DFT results

Formula & Symmetry & Method & Result \\
\hline
Cd2Hg3S3Se2 & Imm2 & evGW@r²SCAN & calculated band gap 0.5 eV \\
Nb4Cu3Rh & Pmmm & PET-OMat-S (machine-learned potential) & lowest optical phonon at the zone centre (negative if imaginary) 90.68 cm⁻¹ \\